Calculated properties

Crystal & Space group & Case & experiment & Method & Remark & EA [eV] \\
\hline
FeOCl-type ZrNCl & - & isolated sheet, 1L & - & r²SCAN+rVV10 & - & 4.50 \\
Be2CdSe3 & Fdd2 & (010) face, 11.6 Å thick film & - & PBEsol+D3 & - & 3.37 \\
CdAt2 & R-3m & isolated sheet, 1L & - & r²SCAN+D3(BJ) & - & 3.68 \\
YPSe4 & P-1 & isolated sheet, 1L & - & HISS & - & 4.21 \\
CdInSbS & R3m & (11-20) face, 11.0 Å thick film & - & PBEsol+D3(BJ) & - & 3.92 \\
SrCoAsO6 & P312 & (11-20) face, 4.9 Å thick film & - & r²SCAN+rVV10 & - & 6.18 \\
Cs2InBiI6 & R-3 & (10-10) face, 10.2 Å thick film & - & DFT-r2SCAN & - & 4.04 \\
Sr2ZnPAs & Cmc2_1 & (110) face, 12.2 Å thick film & - & HISS & - & 1.65 \\
ZnInPS & R3m & (11-20) face, 16.0 Å thick film & - & HISS & - & 3.62 \\
ScSbSe2Te & Cm & isolated sheet, 2 monolayers & - & N12 & doubtful & 3.60 \\
Cu2O & P4_32_12 & (100) face, 3.7 Å thick film & Cu2O (cuprite, Pn-3m): electron affinity = 3.1 eV (300 K, approximate value) & r²SCAN+D3(BJ)-ATM & doubtful: a label or description may not fit the structure that was computed & 4.90 \\
Sr2La4Sn3O2 & I4/mmm & (101) face, 4.8 Å thick film & - & DFT-HSE06 & - & 2.05 \\